Computed values

SnP (space group R3m, no. 160), carriers: holes by HSE06 with spin-orbit coupling where it matters, averaged at 300 K, over all directions -> average hole effective mass (HSE06) 0.22 m₀
ZnCoSe2 (space group P-4m2), temperature: 300 by hybrid DFT (HSE06) -> 4ph share of the total scattering rate of heat-carrying phonons at room temperature (HSE06 phonon BTE) 12.8 %, phonon mean free path at 50% cumulative lattice thermal conductivity at room temperature (BTE, HSE06) 123.3 nm
Nb2RuB2 (space group P4/mnc, no. 128) by phonons alone in r²SCAN, at 300 K -> electron MFP at room temperature from r²SCAN 2.8 nm
Sc4Sb3Se (space group Cmmm, no. 65) by DFT (r2SCAN) -> V/N 24 Å³/atom
Al2BiAs (space group I-42d, no. 122) by HSE06+D3 -> calculated minimum direct band gap 1.49 eV, ρ 5.42 g cm⁻³, E_hull (compound itself excluded from the hull) 64 meV/atom
Sn2As (space group P-3m1, no. 164), (02-21) facet by r²SCAN+rVV10 -> surface formation energy 0.6 J/m2
CaHf6TiCo6PtSb7As (space group R3m, no. 160) by DFT (r2SCAN) -> magnetic moment per atom 0.0 μB/atom
Hf3CS2 (space group P6_3/mmc, no. 194) by DFT (r2SCAN) -> heat of formation -1.6 eV atom⁻¹
Dy3NiAl3Si2 (space group P-62m) by r²SCAN+rVV10 -> heat of formation -0.8 eV atom⁻¹
Cu5NiGa2S8 (space group Imm2) by DFT (r2SCAN) -> shear modulus G 31 GPa, Young's modulus E 83 GPa
zinc-blende CoSe by DFT (r2SCAN) -> ferromagnetic stabilization energy relative to the lowest competing magnetic order -198 meV per magnetic atom
Zn2AuInTe4 (space group I-42m), temperature: 300 by DFT (r2SCAN) -> lattice contribution to the thermal conductivity at room temperature, maximized over direction (Boltzmann equation, r2SCAN functional) 1.14 W/(m·K), r2SCAN-BTE orientationally averaged lattice thermal conductivity at room temperature in the isotopically pure limit 1.04 W/(m·K), four-phonon scattering rate of heat-carrying phonons normalized to their total rate at room temperature (Boltzmann equation, r2SCAN functional) 28.5 %, mean free path above which phonons carry half of the heat at room temperature (Boltzmann transport, r²SCAN) 16.7 nm, κL along a at room temperature (BTE, r2SCAN) 1.14 W/(m·K), lattice thermal conductivity along the b axis at room temperature (BTE, r2SCAN) 1.14 W/(m·K)
Mn3Al4Ge2 (space group Fdd2, no. 43), (101) facet by DFT (r2SCAN) -> surface formation energy 1.1 J/m2
YPtSe (space group P4/nmm, no. 129) by r²SCAN+rVV10 -> calculated electronic band gap 0.0 eV
Mg3N2 (space group R-3c, no. 167) by DFT (r2SCAN) -> ρ 2.80 g cm⁻³, E_hull (compound itself excluded from the hull) 56 meV/atom, cohesive energy 3.81 eV atom⁻¹; vs observed: Mg3N2 (Ia-3): cohesive energy 439.58 kcal/mol (0 K); Mg3N2 (body-centred cubic, Ia-3): density 2.71 g/cm³
CaO2 (space group Immm, no. 71) by hybrid DFT (HSE06) -> calculated minimum direct band gap 4.66 eV
CaZnSiH (space group P4/nmm, no. 129) by r²SCAN, from the Fermi surface -> ⟨ωp⟩ 4.76 eV
Li3Ni7TiO11 (space group Cm, no. 8), (001) facet by DFT (r2SCAN) -> surface formation energy 1.1 J/m2
BeH2 (space group P41212) by hybrid DFT (HSE06) -> magnetic moment per atom 0.0 μB/atom
VOsSb3 (space group P-4c2) by DFT (r2SCAN) (remark: the magnetic order is undecided) -> largest local moment 0.47 μ_B, Js 0.00 T, ferromagnetic stabilization energy relative to the lowest competing magnetic order -0.9 meV per magnetic atom
LiGaO2 (space group Pmc21) by hybrid DFT (HSE06) -> heat of formation -2.1 eV atom⁻¹
Ba2Ta2O7 (space group Cmcm) by DFT (r2SCAN) -> shear modulus G 67 GPa, Young's modulus E 167 GPa
Sc2Si2Se (space group P-6m2, no. 187) by DFT (r2SCAN) -> calculated electronic band gap 0.0 eV
RbInP (space group C2/m) by ensemble Monte Carlo (on r²SCAN's valleys corrected by HSE06) (remark: with couplings borrowed from higher states, with the atoms held under strain) -> electron drift mobility in the field direction from Monte Carlo simulation 230 cm²/(V s), transient electron drift velocity averaged over the initial 50 nm at 100 kV/cm 1.43 10⁷ cm/s